Q: What does RPBE//r2SCAN+rVV10 give for the reaction Zr* + F* + Ga(NMe2)3(g) → Zr(NMe2)* + GaF(NMe2)2(g) at the added Zr atom (originally bonded to 6 F) on β-ZrF4(100) bearing one additional ZrF4 unit (surface unit cell of 1.54 nm²) (remark: not checked against measurements)?
A: The reaction energy of the ligand's uptake is 0.16 eV.

Task: estimate the DD-PBE0 on HSE06 geometries result for a Mn_{Si} center in β-trisilicon tetranitride (-2 charge state, S = 5/2, symmetry close to Cs).
Answer: total spin population on the Mn atoms 4.47 electrons, total spin population on the N atoms 0.40 electrons and total spin population on the Si atoms 0.14 electrons

Q: What does transition-state theory on rev-vdW-DF2//r2SCAN+rVV10 give for the reaction O-H* + HfCl4 → O-HfCl3* + HCl at a full inhibitor layer of 3-hexyne (bound by hexyne + H* → C6H11*; 2.7 per nm²), less one molecule per cell, on amorphous MoO3 with 4.1 OH per nm² (a model of molybdenum's native oxide) (1.46 nm² cell, gas at 10 Pa) (remark: not checked against measurements; a surface atom is drawn up, over an unknown barrier; from a constrained structure, not a true saddle; one patch of a glass that a learned potential made; the products lie above the transition state; with estimated vibrations)?
A: The log10 of the net rate per site in s⁻¹ at 150 °C, ignoring competing reactions is 2.5, the log10 of the net rate per site in s⁻¹ at 250 °C, ignoring competing reactions is 2.5 and the log10 of the net rate per site in s⁻¹ at 350 °C, ignoring competing reactions is 2.5.

Task: estimate the optB88-vdW//r2SCAN+rVV10 result for the reaction O-H* + HfCl4 → O-HfCl3* + HCl at a full inhibitor layer of butyltrihydroxysilane (bound by Si(nBu)(OH)3 + H* → SiC4H11O2* + H2O; 2.8 per nm²), less one molecule per cell, on amorphous SiO2 surface with an OH density of 4.1 nm⁻² (1.45 nm² surface unit cell) (remark: not checked against measurements; one patch of a glass that a learned potential made; the slab has a lower form; the top may be a constrained point on the way into the layer).
Answer: energy of the transition state with respect to the separated reactants -1.10 eV, barrier height measured from the adsorbed state 0.60 eV and increase in TS energy caused by the inhibitor, relative to the uninhibited surface, each at its best site -0.41 eV

Q: What does LAK on r2SCAN geometries give for a Ga atom (bonded to 4 O at 1.82 to 1.86 Å) in amorphous In-Ga-Zn oxide (In:Ga:Zn = 1:4:1) (defect-free, quenched sample 1) (remark: such values missed their lab check; a learned potential made the glass)?
A: The ⁷¹Ga NMR quadrupolar coupling parameter C_Q is 9.1 MHz.

Q: What does LAK + defect scattering theory give for a Cl_{Si} center in vanadium disilicide (VSi2) (P6222) (remark: not checked against measurements; only the initial slope, as a whole at.% may add far less)?
A: The isotropic average of the dilute-limit defect resistivity per at.% is 44.2 μΩ cm per at.%.

Q: What does harmonic transition-state theory on optB88-vdW//rev-vdW-DF2 give for the reaction CH3C(CH3)NCCH2* → CH3C(CH2)NCCH2* + H* on Si-terminated NiSi2(111) (remark: the same calculation in rev-vdW-DF2 missed its lab check on barriers)?
A: The log10 of the forward rate constant in s⁻¹ at 200 °C is 5.0, the log10 of the forward rate constant in s⁻¹ at 300 °C is 6.2, the log10 of the forward rate constant in s⁻¹ at 400 °C is 7.0 and the log10 k_b (s⁻¹ per site, unit coverages) at 300 °C is 6.5.

Q: What does LAK on r2SCAN geometries give for a Ga atom (neighbours O at 1.81, 1.85, 1.91 and 1.98 Å; nearest metal Zn at 2.95 Å; 2.09 Å from the defect) at an O vacancy (charge +1; the missing O was bonded to 2 Ga and 1 Zn; nearest metals Ga at 1.8 Å, Ga at 2.1 Å, Zn at 2.4 Å, Ga at 2.8 Å and Ga at 3.2 Å) in a-GaZnO (Ga:Zn = 5:1) (remark: not checked against measurements; a learned potential made the glass; the isotropic part lacks core polarization; this form is never the stable one in HSE06)?
A: The Ga-69 isotropic HFCC is 141 MHz, the smallest-magnitude principal value of the ⁶⁹Ga hyperfine tensor is 135 MHz, the ⁶⁹Ga HFC tensor principal value of intermediate magnitude is 136 MHz and the principal ⁶⁹Ga hyperfine coupling constant of largest magnitude is 153 MHz.